Calculated properties

beryllium gallium sulfide (BeGa₂S₄) [I4̄] by r²SCAN => net magnetic moment 0.0 μB per atom
yttrium scandium zirconium nitride (Y₇ScZr₈N₁₆) [P1̄] by r²SCAN => net magnetic moment 0.0 μB per atom